{"compound": "Ca2Ga3", "space_group": "#63", "method": "r2SCAN", "bulk modulus K [GPa]": 44}
{"compound": "MgRh3", "space_group": "Imm2", "method": "PBEsol", "shear elastic modulus [GPa]": 98, "Young's modulus E [GPa]": 255}
{"compound": "Fe2Pd5", "space_group": "#139", "method": "r2SCAN", "Wulff-averaged surface energy [J m⁻²]": 1.655, "Wulff area fraction of the main facet family [%]": 45, "Wulff shape flatness": 1.19, "elongation of the equilibrium morphology": 1, "ECS sphericity": 0.94, "formation energy of a 5 nm nanoparticle [eV/atom]": 0.040}
{"compound": "NaNd(SO4)2", "space_group": "#2", "method": "r2SCAN", "remark": "4f moments left out", "net spin moment [μB/atom]": 0.00}